First-principles data

compound  symmetry  system  theory  remark  result
antiparallel bilayer of boron phosphide in Ab Cb stacking  -  stacking sequence read from the bottom up, capital letters denote anions  r2SCAN+rVV10  not checked against measurements  E_VBM − E_vac (top-side vacuum, k at 0.97 of Γ→K) -5.334 eV; layer 1 contribution to the VBM (layers counted from the bottom) 50 %; layer 2 contribution to the VBM (layers counted from the bottom) 50 %; E_C(K) − E_vac,top -4.698 eV; fraction of the CBM state localized on layer 1 from the bottom 50 %; fraction of the CBM state localized on layer 2 from the bottom 50 %
α-Ga2O3 (R-3c) with Ta on 1.56% of the Ga sites (6.5×10²⁰ cm⁻³)  -  periodic array of neutral dopants, at the undoped r2SCAN lattice, site symmetry 1, no spin-orbit coupling  TASK on r2SCAN geometries  not checked against measurements; another form is close in energy, and other methods may prefer it; the band is ill-defined, so it's taken as rigid; dopant states pin the Fermi level, so the carrier count is an estimate  Fermi energy measured from the bottom of the conduction band 0.748 eV
monoclinic HfO2  P21/c  Tc on Hf's site, charge +1, spin 1, about C1 symmetry, nucleus: O with 1 Tc at 1.93 Å and 2 Hf at 2.14 to 2.20 Å, 1.93 Å from the atom with the most spin  DD-PBE0 on HSE06 geometries  -  Fermi contact hyperfine coupling a_iso of ¹⁷O -4.60 MHz; anisotropic part b of the ¹⁷O hyperfine interaction (A∥ = a_iso + 2b) -5.38 MHz; C_Q(¹⁷O) -4.27 MHz; net spin within the atom's Voronoi cell 0.083 electrons
product complex of the gas-phase protolysis Rh(CH2CHCHCH2)Cp + CH3OH → Rh(CH2CHCHCH2)(CH3O) + CpH  -  multiplicity = 1  ωB97X-D3(BJ)  -  relative entropy at 298 K and 1 bar (vs. separated reactants) -162.6 J/(mol K); Hirshfeld group charge Q of the atoms originating from the first reactant 0.27 e